DFT results

[PBE+D3(BJ)] HfSTe (P3m1), sheet, 4 layers thick: density of states within about 0.2 eV of the Fermi energy = 0.219 states/eV per atom
[AM05] InAlPAs (Pm), neutral In-on-As antisite defect (site 2 of 3), 24-atom cell, μi = μi(pure element) (remark: doubtful: it includes the strain energy of another functional's geometry): defect formation energy = 2.57 eV
[HSE06@PBE] Al2AsP (P3m1), (11-20) surface, 9.9 Å film: computed electronic band gap = 2.35 eV
[GGA-PBE] W3Fe3Ge2 (Pmmm): atomic volume = 14.0 Å^3/atom
[GFN1-xTB (tight binding)] W3HfS8 (P-6m2): density of states within about 0.4 eV of the Fermi energy = 0.197 states/eV per atom
[rVV10] MnPS3 (C2/m) (remark: not the ground state): net magnetization = 1.00 Bohr magnetons per atom
[revPBE] KH(001) slab (Fm-3m), t_film = 16.8 Å (remark: doubtful: the cell, or its vacuum, may be too small for this result): computed electronic band gap = 2.97 eV
[GLLB-SC] WZ GaAs(11-20) slab, t_film = 8.0 Å: computed electronic band gap = 2.38 eV; vs expt.: bulk GaAs (phase not stated): band gap = 1.42 eV (crystalline material)
[DFT-LDA] Ge2SSe (P2_1/m): electron band mass = 0.19 m₀
[GGA-PBE] WMoSi4(110) slab (P4/mmm), t_film = 9.1 Å: computed electronic band gap = 0.00 eV
[DFT-LDA] Li2TaNbO6 (C2): ΔEf = -2.93 eV per atom
[DFT-LDA] MnAl12 (Im-3), Ge substitutional on Al, 1/24 substitution (remark: doubtful: it includes the strain energy of another functional's geometry): ΔE_sub = 0.26 eV